Calculated properties

harmonic transition-state theory on RPBE//rev-vdW-DF2 run on reaction Ru(C6H6)(chd)* → Ru(cyclo[CCHCHCHCHCH])(chd)* + H* on Al-terminated RuAl(100) precovered with 4.3 C2H5 per nm², 1.61 nm² cell, chd: 1,3-cyclohexadiene (remark: the barrier may be too high, as the path starts above the reactants' lowest state; the barrier may be too low, as DFT didn't follow the whole path; may be too fast, as any rise to the separated fragments isn't counted) finished: log10 of the reaction probability per collision from the gas (300 °C, if the layer doesn't block it) = -40.4
DFT (r2SCAN) run on amorphous Ga-Zn mixed oxide with a molar Ga-to-Zn ratio of 1:2, O atom (neighbours Ga at 1.89 Å (which has 5 O), Ga at 1.90 Å (3 O), Zn at 1.95 Å (4 O); 2.78 Å from the defect) at an O vacancy (charge +1; the missing O was bonded to 1 Ga and 2 Zn; nearest metals Ga at 1.6 Å, Zn at 1.9 Å, Zn at 2.1 Å, Ga at 2.9 Å and Zn at 3.4 Å) (remark: not checked against measurements; a learned potential made the glass; this form is never the stable one in HSE06) finished: isotropic ¹⁷O hyperfine coupling = -59.7 MHz, principal ¹⁷O hyperfine value (smallest in size) = -49.8 MHz, principal ¹⁷O hyperfine value (middle in size) = -50.1 MHz, principal ¹⁷O hyperfine value (largest in size) = -79.1 MHz